First-principles data

harmonic transition-state theory on RPBE//rev-vdW-DF2 gives the reaction Si2H6* → 2 SiH3* on Ru(0001) precovered with 2.5 acac per nm² (1.59 nm² cell, acac: acetylacetonate) a log10 of the reverse rate constant in s⁻¹ at 300 °C, per site at unit coverages of 11.5.